Formula; Symmetry; Case; Theory; Remark; Result
gaseous SnCl3(NHMe); -; name: trichloro(methylamido)tin; ωB97X-D3(BJ); -; "shortest Sn-Cl distance (center to ligand) 2.285 Å; longest Sn-Cl distance (center to ligand) 2.299 Å; Sn-N distance 1.981 Å; smallest Cl-Sn-Cl angle 106 degrees; largest Cl-Sn-Cl angle 111 degrees; smallest Cl-Sn-N angle 109 degrees"
monoclinic (P21/c) ZrO2 with Si on 18.8% of the cation sites; -; stress-free, one quasi-random Zr26Si6O64 cell; r²SCAN; "not checked against measurements; the monoclinic phase is strongly distorted; a more distorted form of the stress-free monoclinic phase is lower"; mean optical permittivity 4.61
cobalt silicide (CoSi2); Fm-3m, no. 225; fluorite-type structure, in uniaxial strain normal to (111), lateral lattice held; r²SCAN; -; "distance between the Si-Si neighbours that the load stretches most (at 0% tensile strain) 2.656 Å; distance between the Si-Si neighbours that the load stretches most (at 1.2% tensile strain) 2.680 Å; distance between the Si-Si neighbours that the load stretches most (at 3% tensile strain) 2.718 Å; distance between the Si-Si neighbours that the load stretches most (at 6% tensile strain) 2.783 Å; distance between the Si-Si neighbours that the load stretches most (at 9% tensile strain) 2.864 Å; distance between the Si-Si neighbours that the load stretches most (at 10.5% tensile strain) 2.910 Å"
hydroxylated monoclinic ZrO2(-111), with 4.5 bridging OH per nm²; -; "surface Zr atom (bonded to 7 O; 1.2 Å below the surface's top heavy atom; one of 3 alike)"; HSE06 ΔSCF on r2SCAN+rVV10 geometries; "its lab check passed, but had no case like this; its calibration, in a metal, may not carry over; less sure for a transition metal in a compound"; core-level Zr 3d5/2 binding energy (from the vacuum level, calibrated to one measured line) 186.60 eV
adsorbed BHOH on Mo(321); -; -; rev-vdW-DF2; -; "shortest bond from adsorbate B to surface Mo 2.27 Å; shortest bond from adsorbate H to surface Mo 1.85 Å; shortest bond from adsorbate O to surface Mo 2.27 Å; B-H bond length within the adsorbate 1.33 Å; B-O bond length within the adsorbate 1.48 Å; O-H bond length within the adsorbate 0.98 Å"
SrAuIn; Pnma; r2SCAN structure, axes b < a < c; HSE06 + Boltzmann transport with a constant mean free path; not checked against measurements; "transverse orbital magnetoresistance Δρ/ρ (averaged over three axes, with field times mean free path at 100 T nm) 2.4 %; transverse orbital magnetoresistance Δρ/ρ (averaged over three axes, with field times mean free path at 1000 T nm) 61 %; longitudinal orbital magnetoresistance Δρ/ρ (averaged over three axes, with field times mean free path at 100 T nm) 0.99 %; longitudinal orbital magnetoresistance Δρ/ρ (averaged over three axes, with field times mean free path at 1000 T nm) 18 %"
dimerized Si(100) (2×1) with a monolayer of H, one on each dimer atom; -; "O atom (in C3CoNO4; bonded to N, and to Si of the surface) of reacted Co(CO)3(NO) (inserted into a surface Si-Si bond), adsorbed at a surface density of 0.85 × 10¹⁴ per cm²"; r2SCAN on r2SCAN+rVV10 geometries; "other products may be lower; less sure, as electrons probably drifted into a level that the hole pulls down"; "Bader charge of O (with the core hole, counting its charge) -0.64 e; adsorbate's gain of Bader electrons with the core hole (which overstates the charge transfer) 0.27"
aqueous-phase Ge–Si bond scission in the SiGe cluster model Ge(SiH3)(OH)2-SiH3 by HO2⁻ without O–O cleavage in the anion; -; 3 additional explicit H₂O, etchant at 1 mol L⁻¹, associative reaction path; r2SCAN-D4/SMD//B3LYP-D4; this method missed its lab check; "Gibbs energy of the reactant complex relative to the separated reactants (25 °C) -2.3 kJ/mol; Gibbs energy of the intermediate relative to the separated reactants (adduct, 25 °C) 6.8 kJ/mol; Gibbs energy of the second transition state relative to the separated reactants (Ge-Si breaks and H transfer, 25 °C) 75.7 kJ/mol; Gibbs energy of the product complex relative to the separated reactants (25 °C) -17.6 kJ/mol"
unsupported 4-cation-layer slab model of the (110) surface of cubic fluorite CeO2 (Fm-3m); -; before adsorption; r2SCAN+rVV10; "not checked against measurements; the k-mesh can miss a band edge"; "ionisation energy (mean of both faces) 5.22 eV; electron affinity (mean of both faces) 3.35 eV; theoretical band gap (counting any surface states) 1.88 eV"
reaction Al(C2H5)2(Cp)* → Al(C2H5)2* + (Cp)* on Al/Sc-terminated Al3Sc(111); -; -; RPBE//rev-vdW-DF2; "the reactant is unbound in this method, so this means little; the top lies below the separated reactants or products"; activation barrier from the adsorbed reactant -0.13 eV
glassy In2O3; -; O atom (neighbours In at 2.06 Å (which has 6 O), In at 2.06 Å (6 O), In at 2.10 Å (6 O)), non-defective cell, melt-quench realization 3; LAK ΔSCF on r2SCAN geometries; "not checked against measurements; a learned potential made the glass"; core-level O 1s binding-energy shift (relative to its element's mean in the defect-free film) -0.56 eV
MoOCl3* → MoOCl2* + Cl* on the Si-terminated tetragonal MoSi2(112) surface; -; -; RPBE//rev-vdW-DF2; "it probably has a faster way to split; the top lies below the separated reactants or products"; "activation barrier from the adsorbed reactant -0.02 eV; energy of the transition state relative to the gas-phase reactant -1.44 eV"
CO on chlorinated m-HfO2(-111) with 2.3 on-top and 6.9 bridge-bonded Cl per nm²; -; non-dissociative adsorption, θ = 0.76 nm⁻²; rev-vdW-DF2//r2SCAN+rVV10; not checked against measurements; adsorption energy (negative if bound) -0.14 eV
amorphous In-Ga-Zn-O (In:Ga:Zn = 1:3:6); -; "O atom (bonded to 1 In, 1 Ga and 2 Zn; 3.37 Å from the defect) at an O vacancy (charge +2; the missing O was bonded to 1 Ga and 3 Zn; nearest metals Zn at 2.1 Å, Ga at 2.3 Å, Zn at 2.5 Å, Zn at 2.6 Å and Zn at 3.1 Å)"; HSE06 on r2SCAN geometries; "such values missed their lab check; a learned potential made the glass; includes a lasting rearrangement of the glass"; quadrupole coupling C_Q of ¹⁷O -2.94 MHz
organosilicate glass (SiCOH) with two methyl groups to three Si (modelled as Si27C18O45H54); -; reaction Si-CH3 + H2S → Si-SH + CH4 of one molecule with one Si-CH3 bond, at one 1.83 Å bond picked as typical, with the attacked Si bonded to 3 O and 1 C, and the leaving C to 3 H and 1 Si at angles of 109°, 110° and 113° to the bond, with the molecule beside it, before it reacts; r2SCAN+rVV10; the glass is a bond-switching model; "distance from the attacked Si to the leaving C 1.83 Å; distance from the attacked Si to the molecule's S 3.84 Å; distance from the molecule's S to the transferred H 1.34 Å; distance from the leaving C to the transferred H 4.04 Å"
low-density non-crystalline InGaZnO4 (mass density 5.53 g/cm³); -; "In atom (neighbours O at 2.07, 2.11, 2.12, 2.18 and 2.24 Å; H at 2.43 Å; nearest metal Zn at 3.05 Å; 2.43 Å from the defect) at interstitial H (charge 0; as H on metal; nearest metals Zn at 1.8 Å, In at 2.4 Å, Zn at 2.5 Å, In at 2.9 Å and Ga at 3.2 Å)"; HSE06 on r2SCAN geometries; "a learned potential made the glass; this method's Ga and In couplings were 30 to 70% too small in two measured radicals; the isotropic part lacks core polarization; this form is never the stable one in HSE06"; "isotropic ¹¹⁵In hyperfine coupling -113 MHz; principal ¹¹⁵In hyperfine value (smallest in size) -109 MHz; principal ¹¹⁵In hyperfine value (middle in size) -115 MHz; principal ¹¹⁵In hyperfine value (largest in size) -116 MHz"
Ru(0001) (clean surface); -; ordered monolayer of the phosphonic acid C11H25O3P (R-PO(OH)2 → RPO3H* + ½ H2, R = undecyl), molecular coverage 4.54 nm⁻², 2 per periodic cell; BEEF-vdW on rev-vdW-DF2 geometries; not checked against measurements; "reaction energy per molecule (from the uncoated surface and the gas, negative if favourable) -2.07 eV; work function of the uncoated surface 5.23 eV"
4H-SiC; -; B_C-B_C complex, 4H polytype, charge +1, spin 1/2, on the quasi-cubic site of C and the quasi-cubic site of C, about C1 symmetry, nucleus: Si with 3 C at 1.88 to 1.89 Å and 1 B at 1.97 Å, 1.97 Å from the atom with the most spin; r2SCAN on HSE06 geometries; probably depends on the cell's size; net spin on the atom (in its Voronoi cell) 0.019 electrons
bare (110) face of tungsten; -; reaction RuCpEt(CO)2 → Ru(C5H5)Et(CO)* + CO* (RuCpEt(CO)2 = dicarbonyl(cyclopentadienyl)(ethyl)ruthenium), lateral cell area 1.13 nm², under 10 Pa of gas; transition-state theory on rev-vdW-DF2//r2SCAN+rVV10; "this method missed its lab check on sticking probabilities; a higher saddle may lie on the way; an unconfirmed saddle; with estimated vibrations"; log10 of the rate constant of the reaction from the adsorbed state in s⁻¹ (250 °C) 12.3
wurtzite-structure Ga0.75Sc0.25N with 33.3% of its cation sites occupied by Al; -; stress-free, single Ga20Al16Sc12N48 special quasirandom structure, lowest-barrier path found without constraints for polarization reversal in 48 formula units; HSE06 on r2SCAN+rVV10 geometries; -; theoretical band gap (at the transition state) 3.80 eV
the reaction CCHCHCCHC* → CHCCHCHC* + C* on Rh(111) precovered with 6.0 O per nm²; -; 1.01 nm² cell; rev-vdW-DF2; not checked against measurements; reaction energy (each species adsorbed separately) 0.42 eV
the aqueous cleavage of the B-O bond of B(OH)F-OSi(OH)3 (a cluster model of borosilicate glass) by HF2⁻; -; 3 further explicit waters, etchant at 1 mol/L, associative path; ωB97M-V/C-PCM//B3LYP-D4; "this method missed its lab check; the change with temperature is unreliable"; log10 of the Eyring rate per bond in s⁻¹ (80 °C, 1 mol/L of etchant) 4.9
intermetallic CaPd2Al3; P6/mmm, no. 191; cell and coordinates from the r²SCAN meta-GGA; r²SCAN; -; "ballistic conductance per area (across the (0001) plane) 0.485 ×10¹⁵ S/m²; ballistic conductance per area (across the (10-10) plane) 0.360 ×10¹⁵ S/m²; ballistic conductance per area (across the (11-20) plane) 0.353 ×10¹⁵ S/m²; ballistic conductance per area (across the (10-11) plane) 0.491 ×10¹⁵ S/m²"
gas-phase reaction SiMe3(dmae) → SiMe3 + dmae; -; dmae: 2-dimethylaminoethoxo; a collision-limit estimate on ωB97M(2)//PBE0-D3(BJ); not checked against measurements; "log10 of an upper bound on the high-pressure rate constant in s⁻¹ (200 °C) -34.3; log10 of an upper bound on the high-pressure rate constant in s⁻¹ (300 °C) -24.7; log10 of an upper bound on the high-pressure rate constant in s⁻¹ (400 °C) -18.0"
bare WC(0001), ending in W; -; "bis(ethylcyclopentadienyl)ruthenium adsorbed on a full inhibitor layer of aniline (bound by aniline → C6H6N* + ½ H2; 3.4 per nm²), less one molecule per cell,, lateral cell area: 0.88 nm²"; transition-state theory on r2SCAN+rVV10; "not checked against measurements; crowded by its periodic images; with estimated vibrations"; "Arrhenius activation energy of molecular desorption (250 °C) 1.19 eV; log10 of the prefactor of molecular desorption in s⁻¹ (250 °C) 18.2; log10 of the rate constant of molecular desorption in s⁻¹ (150 °C) 4.0; log10 of the rate constant of molecular desorption in s⁻¹ (250 °C) 6.8; log10 of the rate constant of molecular desorption in s⁻¹ (350 °C) 8.6"
α-TeO2; P4_12_12, no. 92; Al_i; G0W0@r2SCAN + r2SCAN relaxation energies; "a lower state may be missing; the host's gap may be too narrow; the carriers probably lie mostly on the host's atoms; not converged with the cell's size; not checked against measurements"; transition level above valence band (+3/+1) 2.36 eV
single Cu atom on freestanding pristine monolayer 1H-WSe2; -; -; r2SCAN+rVV10; this method missed its lab check; "binding energy (at its deepest site, against the free atom, positive if bound) 1.32 eV; energy relative to the free atom (at the transition state for passing through) 0.85 eV; energy relative to bulk Cu (at its deepest site) 2.81 eV; energy relative to bulk Cu (at the transition state for passing through) 4.99 eV"
amorphous SiO2 between Mo(110) electrodes with 1.8 more O per nm²; -; "Si atom (bonded to 2 O at 1.64 to 1.65 Å and 4 Mo at 2.55 to 2.98 Å; 2.0 Å into the amorphous SiO2 from the electrode's outer plane) in a stack"; r²SCAN; "one small model of the interface; the stack has a lower, rebuilt form"; "Bader charge of Si (ground state) 1.41 e; gain of electrons on the atom with a core hole (in the bands within about 1 eV of the Fermi level) 0.07"
isolated Ru_ad on Cu(100) with a 1/4 ML I adlayer; -; -; r2SCAN+rVV10; the added element's arrangement is assumed; "distance to the nearest Cu atom (at its lowest site) 2.51 Å; height above the clean surface's outermost atom (at its lowest site) -0.35 Å; Bader charge (at its lowest site) 0.07 e; magnitude of its Hirshfeld spin moment (at its lowest site) 1.82 μB"
dissociative electron attachment to gas-phase C2HF5 yielding F⁻ and CHF2CF2; -; parent molecule: pentafluoroethane; CCSD(T)//ωB97X-D3(BJ); not checked against measurements; thermochemical threshold energy at 0 K 2.06 eV
a-InZnO (In:Zn = 5:1); -; "O atom (bonded to 4 In; 3.99 Å from the defect) at an O vacancy holding one H (charge +1; as H on metal; the missing O was bonded to 4 In; nearest metals In at 2.2 Å, In at 2.3 Å, In at 2.5 Å, In at 2.7 Å and Zn at 2.9 Å)"; r²SCAN; "such values missed their lab check; a learned potential made the glass"; "quadrupole coupling C_Q of ¹⁷O 1.51 MHz; field-gradient asymmetry η 0.28"
C2H2 on α-cristobalite SiO2(101) with 2.4 trimethylsiloxy and 2.4 OH groups per nm²; -; non-dissociative adsorption, θ = 0.61 nm⁻²; r2SCAN+rVV10; "one of several forms of this termination; at best metastable, as a reacted form is lower in r2SCAN+rVV10; some Bader basins are ill defined"; net Bader charge on the adsorbate 0.03 e